Simulation summary

zinc–iridium neutral-atom pair in isolation, b = 0 trajectory on the lowest electronic state found, as a function of relative translational energy
functional: scalar-relativistic CCSD(T)
remark: not checked against measurements; lacks spin-orbit coupling, which matters here
distance of closest approach (at 100 eV): 1.112 Å

an isolated pair of neutral Ca and Br atoms, lowest electronic state found, head-on collision, by centre-of-mass energy
functional: scalar-relativistic ωB97M-V
remark: not checked against measurements
distance of closest approach (at 1 eV): 1.914 Å
distance of closest approach (at 3 eV): 1.831 Å
distance of closest approach (at 10 eV): 1.644 Å
distance of closest approach (at 30 eV): 1.386 Å
distance of closest approach (at 100 eV): 1.063 Å
distance of closest approach (at 300 eV): 0.794 Å

sodium–bismuth neutral-atom pair in isolation, b = 0 trajectory on the lowest electronic state found, as a function of relative translational energy
functional: scalar-relativistic CCSD(T)
remark: not checked against measurements; lacks spin-orbit coupling, which matters here
distance of closest approach (at 1 eV): 2.183 Å
distance of closest approach (at 3 eV): 1.988 Å
distance of closest approach (at 10 eV): 1.649 Å
distance of closest approach (at 30 eV): 1.339 Å
distance of closest approach (at 100 eV): 1.046 Å

an isolated pair of neutral Br and Pd atoms, lowest electronic state found, head-on collision, by centre-of-mass energy
functional: scalar-relativistic Hartree-Fock
remark: not checked against measurements
distance of closest approach (at 1000 eV): 0.650 Å
distance of closest approach (at 3000 eV): 0.4648 Å

aluminum–tin neutral-atom pair in isolation, b = 0 trajectory on the lowest electronic state found, as a function of relative translational energy
functional: scalar-relativistic r2SCAN
remark: not checked against measurements; the basis may hold a barely bound electron too tightly
distance of closest approach (at 3000 eV): 0.3624 Å

oxygen–tungsten neutral-atom pair in isolation, b = 0 trajectory on the lowest electronic state found, as a function of relative translational energy
functional: scalar-relativistic PBE0
remark: not checked against measurements
distance of closest approach (at 300 eV): 0.676 Å
distance of closest approach (at 1000 eV): 0.4772 Å
distance of closest approach (at 3000 eV): 0.3248 Å

nitrogen–aluminum neutral-atom pair in isolation, b = 0 trajectory on the lowest electronic state found, as a function of relative translational energy
functional: scalar-relativistic PBE0
remark: not checked against measurements
distance of closest approach (at 1 eV): 1.356 Å
distance of closest approach (at 3 eV): 1.283 Å
distance of closest approach (at 10 eV): 1.143 Å
distance of closest approach (at 30 eV): 0.947 Å
distance of closest approach (at 100 eV): 0.674 Å
distance of closest approach (at 300 eV): 0.4725 Å

potassium–titanium neutral-atom pair in isolation, b = 0 trajectory on the lowest electronic state found, as a function of relative translational energy
functional: scalar-relativistic CCSD(T)
remark: not checked against measurements; less sure, as one determinant describes the pair poorly
distance of closest approach (at 1 eV): 2.314 Å
distance of closest approach (at 3 eV): 1.935 Å
distance of closest approach (at 1000 eV): 0.4797 Å